Simulation summary

1. wurtzite ZnO(10-10) bearing 11.9 F per nm² after fluorination, surface Zn atom (bonded to 2 F and O, and to Cl of the adsorbate; 1.2 Å below the adsorbate-free surface's top heavy atom) beside reacted TaCl5 (split into Cl4Ta (on F, O and Zn) and Cl (on Zn)), 0.75 nm⁻² coverage: HSE06 ΔSCF on r²SCAN+rVV10 geometries (remark: its lab check passed, but had no case like this; the surface is metastable, as it has a lower form; other products may be lower) Zn 2p3/2 binding energy shift relative to the substrate peak 0.53 eV
2. a-In2O3, O atom (bonded to 4 In; 2.66 Å from the defect) at an O vacancy holding two H (charge +2; as one H on metal and a hydroxyl; the missing O was bonded to 4 In; nearest metals In at 2.1 Å, In at 2.1 Å, In at 2.4 Å, In at 2.6 Å and In at 3.5 Å): LAK on r²SCAN geometries (remark: such values missed their lab check; a learned potential made the glass) ¹⁷O quadrupole coupling C_Q (eQV_zz/h) -1.55 MHz
3. hydroxylated α-Al2O3(0001), with 5.1 terminal OH and 5.1 bridging OH per nm², C atom (in C6H8N, which has no bond to the surface; bonded to H and 2 C; one of 5 alike) of reacted aniline (turned into C6H8N (with H from the slab, with no bond to the surface)), coverage 0.73 per nm²: r²SCAN ΔSCF on r²SCAN+rVV10 geometries (remark: other products may be lower) BE(C 1s) relative to E_vac of the surface prior to adsorption (single-line experimental calibration) 291.26 eV
4. otherwise clean GaN(11-20) surface, reaction H2O(g) + Cl* → OH* + HCl(g) (exchange with a surface group; the molecule's H atom bonds to the surface group's Cl atom, and the rest of the molecule stays on the surface) at a surface Ga atom, with H bonded to a neighboring N, cell area 1.14 nm²: RPBE//r²SCAN+rVV10 (remark: not checked against measurements; no saddle was found; the barrier may be largely the molecule's release from another site) E(TS) − E(adsorbed reactants) 1.57 eV
5. decomposition of TiBr2* into TiBr* and Br* over Si/Ti-terminated TiSi2(131) in the C54 phase (lattice constants ordered a < b < c): optB88-vdW//rev-vdW-DF2 (remark: the same calculation in rev-vdW-DF2 missed its lab check; the saddle has no imaginary mode on a rigid slab) energy barrier for the surface reaction from the adsorbed initial state 0.96 eV
6. In-Zn-O in the amorphous phase (In:Zn at. ratio 2:1), In atom (bonded to 5 O; 3.97 Å from the defect) at two interstitial H from a split H2 (charge 0; as one H on metal and a hydroxyl; the metals nearest to either H are Zn at 1.6 Å, Zn at 1.7 Å, In at 2.6 Å, Zn at 2.6 Å and In at 2.6 Å): r²SCAN (remark: such values missed their lab check, which had only other elements; a learned potential made the glass) C_Q (e²qQ/h) of ¹¹⁵In -66 MHz, quadrupole asymmetry parameter η 0.36
7. wet-etch step in which aqueous H3O⁺ breaks the Si-Br bond of Si(SiH3)3-Br (a model cluster for silicon previously etched with a halogen) by acid hydrolysis, 3 additional explicit water molecules, 1 M etchant, associative mechanism: r²SCAN-D4/SMD//B3LYP-D4 (remark: this method missed its lab check; rough, as its top isn't a saddle; probably too high, as the hydronium must stay beside the bond) per-bond log10 TST rate (rate in s⁻¹) for 1 M etchant at T = 25 °C -1.9
8. substitutional N at the O site in an amorphous HfO2 stack between TiN(001) electrodes, site in the amorphous HfO2 film with 3 Hf bonds, 4.5 Å from the electrode's outermost plane at interface 1, 8.6×10¹³ cm⁻²: LAK (remark: one site in one model; the defect moves or rebonds away from this site) Bader charge transfer from defect to electrode, in electrons gained by the electrode -0.40, Bader charge on N -1.75 e
9. surface-hydroxylated m-ZrO2(001) having 7.5 bridging hydroxyls (OH) per nm² and then taking up 1.9 HCl/nm², simulation cell with a 1.07 nm² cross-section parallel to the surface: RPBE//r²SCAN+rVV10 ΔV_vac relative to the unmodified surface, referenced to the bulk-like potential in the slab interior 0.57 eV
10. 5-fold site of α-AlF3(01-12), reaction Al* + 3 F* + 2 Hacnac(g) → Al vacancy + AlF(acnac)2(g) + 2 HF(g) (acnac = 4-iminopent-2-en-2-olate) at a top Al atom (originally bonded to 5 F), simulation cell with a 1.92 nm² cross-section parallel to the surface: HSE06-D3(BJ)//r²SCAN+rVV10 (remark: r2SCAN+rVV10 missed its lab check on which materials etch) ΔE_rxn per atom removed (overall reaction) 4.33 eV
11. bare Si0.5Ge0.5(100), with buckled dimers (p(2×2)), reacted GaMe3 (split into C2H6Ga (on Ge) and CH3 (on Si)), coverage 0.82 per nm²: r²SCAN on r²SCAN+rVV10 geometries (remark: one random arrangement of the alloy; other products may be lower) adsorption-induced vacuum level shift ΔE_vac (relative to the surface without adsorbate) -0.54 eV
12. intermediate of the gas-phase ligand exchange Ir(acac)(CO)2 + GeH4 → IrH(CO)2 + GeH3OC(CH3)(CHC(CH3)(O)), singlet, whose only reacting bonds are the old Ir-O and the new Ir-H, off the path; acac: acetylacetonate: PW6B95-D3(BJ)//ωB97X-D3(BJ) (remark: not checked against measurements) H − H(separated reactants) at 298 K -20.8 kJ/mol
13. the gas-phase protolysis GeClF3 + HF → GeF4 + HCl: ωB97M-V//ωB97X-D3(BJ) molar reaction enthalpy ΔrH at T = 298 K 7.3 kJ/mol, ΔrG(100 °C, 1 bar) 10.9 kJ/mol, ΔrG(200 °C, 1 bar) 11.9 kJ/mol, ΔrG(300 °C, 1 bar) 13.0 kJ/mol, ΔrG(400 °C, 1 bar) 14.0 kJ/mol
14. Ba-doped polar orthorhombic Hf0.25Zr0.75O2 (Pca2₁) with Ba on 6.25% of cation sites and charge-compensating vacancies on 3.12% of O sites, zero external stress, single Zr23Hf7Ba2O62 SQS cell, lowest-lying free (unconstrained) switching path found, 32-f.u. cell: HSE06 on r²SCAN+rVV10 geometries computed bandgap (at the transition state) 5.36 eV
15. reaction Si3H8* → SiH3SiH2* + SiH3* on Ru/Si-terminated CsCl-type RuSi(110) precovered with 6.2 CO per nm², 0.97 nm² of surface per periodic cell: harmonic transition-state theory on RPBE//rev-vdW-DF2 (remark: the barrier may be too high, as the path starts above the reactants' lowest state; the saddle has no imaginary mode on a rigid slab; the surface itself rearranges) log10(k_rev/s⁻¹) at 300 °C, per site at unit coverages -5.2, log10 of the reactive sticking coefficient at 300 °C, neglecting site blocking by the layer -20.2
16. monoclinic HfO2(001) on amorphous SiO2, O atom (bonded to 2 Si at 1.58 to 1.70 Å with an angle of 133°; 3.1 Å from the defect's centre; 2.8 Å into the amorphous SiO2 from the interface) at an O vacancy with added 2 F (charge -2; 0.2 Å into the amorphous SiO2 from the interface) in a stack: HSE06 (remark: one small model of the interface; atoms move off their sites) ground-state intrinsic atomic orbital charge q_IAO of O -0.92 e
17. monoclinic hafnium oxide, S_O-C_O complex, charge +1, spin 1/2, on the O site with 3 Hf at a mean 2.08 Å and the O site with 3 Hf at a mean 2.08 Å, about C1 symmetry, nucleus: O with 3 Hf at 2.04 to 2.14 Å, 2.77 Å from the atom with the most spin: r²SCAN on HSE06 geometries (remark: in a test radical the isotropic part was over 25% off the all-electron value) ¹⁷O hyperfine coupling (Axx + Ayy + Azz)/3 -10.7 MHz, axial component of the ¹⁷O hyperfine tensor, (A∥ − A_iso)/2 -3.49 MHz
18. 2×1 dimer-reconstructed diamond(100) surface, one H per dimer atom, etch step Cl2(g) → 2 Cl (near the surface, with no covalent bond to it), with none of the surface's bonds parted (the first reaction of Cl2 near the C-C dimer bond of (*C)2(*CH)CH), simulation cell with a 1.01 nm² cross-section parallel to the surface: RPBE//r²SCAN+rVV10 (remark: not checked against measurements; its electronic state is in doubt) E(product) − E(separated reactants) 1.47 eV
19. interstitial N at the coincidence interface of tetragonal MoSi2(110) with O-terminated α-quartz SiO2(0001), preferred interstitial site, one solute in every 1.59 nm², 9:7 surface cells coincident, 19° twist, SiO2 lattice strained by 4.4% and 4%: r²SCAN (remark: not checked against measurements; an idealized interface, with no sites tried inside the SiO2; the partner has distorted) solute segregation energy from a bulk interstitial position in MoSi2 (negative for binding) -4.24 eV
20. gaseous SeMe(OtBu)⁺, doublet, cation of: (tert-butoxo)(methyl)selenium: ωB97X-D3(BJ) zero-point vibrational energy 4.460 eV
21. pristine (110) face of RuO2, ordered monolayer of the amine C6H7N (R-NH2 → RNH2*, R = phenyl), areal density 5.1 nm⁻², 2-molecule supercell: rev-vdW-DF2 (remark: this kind of calculation missed its lab check; r2SCAN+rVV10's magnetism here may be an artefact; such tilts were far too large; without spin, though the layer may be magnetic) average cant angle of the tails, measured from the surface normal 20.5 degrees
22. the reaction Cu(dmap)2* → Cu(CH3N(CH3)CH2CH(CH2)O)(dmap)* + H* on Al-terminated θ-CuAl2(001) precovered with 16.4 H per nm², 1.83 nm² cell, dmap: 1-dimethylamino-2-propoxide: harmonic transition-state theory on optB88-vdW//rev-vdW-DF2 (remark: the same calculation in rev-vdW-DF2 missed its lab check on clean surfaces' barriers; the barrier may be far too high, as the path may not begin at the reactant's lowest pose; the surface itself rearranges; the layer rearranges into a higher form than its reference, and a lower one may exist; may include a further rebuilding of the surface; may be too fast, as any rise to the separated fragments isn't counted) log10 of the reactive sticking coefficient at 300 °C, neglecting site blocking by the layer -4.3
23. aluminum nitride, S_N-Li_Al complex, global-minimum configuration found for each charge state: HSE06 (remark: not checked against measurements) change in charged-state formation energy at EF = VBM, q = +1, hydrostatic ΔV/V = -1.5% 261 meV, change in charged-state formation energy at EF = VBM, q = +1, hydrostatic ΔV/V = +1.5% -263 meV, strain-induced shift in formation energy under -2% in-plane biaxial strain on (001), q = +1, EF = E_VBM 434 meV, strain-induced shift in formation energy under +2% in-plane biaxial strain on (001), q = +1, EF = E_VBM -499 meV, strain-induced shift in formation energy for the lowest-energy defect orientation, uniaxial stress along [100], -1% strain, q = +1, EF = E_VBM 63 meV, strain-induced shift in formation energy for the lowest-energy defect orientation, uniaxial stress along [100], +1% strain, q = +1, EF = E_VBM -91 meV
24. the gas-phase ligand exchange CrO2Cl2 + SiH(CH3)3 → CrH(O)2Cl + SiCl(CH3)3: ωB97M-V//ωB97X-D3(BJ) ratio of the Eckart tunneling-corrected to the uncorrected rate constant for the highest TS at 100 °C 1, ratio of the Eckart tunneling-corrected to the uncorrected rate constant for the highest TS at 200 °C 1, ratio of the Eckart tunneling-corrected to the uncorrected rate constant for the highest TS at 300 °C 1, ratio of the Eckart tunneling-corrected to the uncorrected rate constant for the highest TS at 400 °C 1
25. non-crystalline Hf0.5Zr0.5O2 layer over a non-crystalline SiO2 underlayer, O atom (bonded to 2 Si at 1.70 to 1.73 Å and 1 Zr at 2.27 Å; 3.7 Å from the defect's centre; 0.1 Å into the amorphous Hf0.5Zr0.5O2 from the interface) at an O vacancy (charge +2; 3.1 Å into the amorphous SiO2 from the interface) in a stack: r²SCAN ΔSCF on HSE06 geometries (remark: atoms' shifts narrowly missed their lab check; one small model of the interface; includes a wider rearrangement of the stack) EB(O 1s, with defect) − EB(O 1s, same atom without defect) 1.76 eV
26. p(2×2)-O/Ir(111) (0.25 ML, fcc hollow), Cl atom (bonded to Nb; Cl-Nb 2.34 Å) of intact adsorbed NbCl5, 0.98 nm⁻² coverage: RPBE ΔSCF on r²SCAN+rVV10 geometries (remark: not checked against measurements; partly dissociated, with a bond stretched by over 18%; at best metastable, as a reacted form is lower; a bond of the surface opens) ΔEB(Cl 2p3/2) + Φ(adsorbate-free surface), relative to the average over 5 Cl bonded to Nb in gaseous NbCl5 -2.86 eV
27. wurtzite Al0.67Sc0.33N with Y on 16.7% of the cation sites, (0001) film at -3% biaxial strain, one quasi-random Al24Sc16Y8N48 cell, lowest unconstrained path found for polarization reversal in 48 formula units: r²SCAN (remark: not checked against measurements) ferroelectric switching energy barrier 55.3 meV per formula unit
28. manganese replacing ruthenium at a Σ5 (210)[001] symmetrical tilt boundary in CsCl-structured RuAl, with 2.51 solute atoms per square nanometre: r²SCAN shortest Mn–Al interatomic distance 2.49 Å, shortest Mn–Ru interatomic distance 2.51 Å, minimum Mn-Mn distance 2.98 Å, GB expansion along the plane normal, referenced to the clean GB -0.03 Å, magnetic moment of the Mn impurity 3.47 Bohr magnetons
29. loss of one H atom from adsorbed NH3 to the Ru(0001) surface, leaving NH2* and H*, at a chlorine precoverage of 6.9 atoms per nm², 1.02 nm² of surface per periodic cell: r²SCAN+rVV10//rev-vdW-DF2 (remark: the same calculation in rev-vdW-DF2 missed its lab check on clean surfaces' barriers) energy barrier for the surface reaction from the adsorbed initial state 1.78 eV, reverse barrier referenced to the products adsorbed separately 1.08 eV, saddle-point energy with respect to the gaseous reactant 0.51 eV, coverage-induced shift of the transition-state energy from its clean-surface value, both relative to the gas phase 0.57 eV
30. aqueous oxidation of the Si-H bond of Si-H at a corner of a ten-atom cage cut from silicon and capped with H, as on a (111) face (a cluster model of silicon) by H2O2 with HCl, 3 additional explicit water molecules, 1 M preassociated etchant, single-step oxidation: ωB97M-V/SMD//B3LYP-D4 (remark: this method missed its lab check; B3LYP-D4 and ωB97M-V disagree, so the saddle may be misplaced; probably too high, as this functional overestimates saddles with a long O-O bond) Gibbs free energy of activation ΔG‡ at 25 °C for the greatest climb from the reactants or any previously reached minimum 139.8 kJ/mol, log10 of the per-bond transition state theory rate in s⁻¹ at 25 °C with 1 M preformed etchant complex -11.7
31. RuTi (space group Pm-3m), rhenium diffusion via vacancies, substituting for Ti, as a complex with a vacant Ti site: PBEsol on r²SCAN geometries (remark: not checked against measurements; may not be converged with the cell's size) impurity–vacancy binding energy (positive if attractive) 0.24 eV
32. InGaZnO4 (space group R3m) with 4% Nb substitution on the Ga sublattice (4.9×10²⁰ cm⁻³), crystalline, separate Ga and Zn layers, periodic dopants (q = 0, site sym. m), undoped r2SCAN cell, w/o SOC: LAK on r²SCAN geometries (remark: the same calculation in HSE06 missed its lab check; the Fermi level is uncertain) EF − E_VBM 3.078 eV, blue shift of the absorption edge 1.110 eV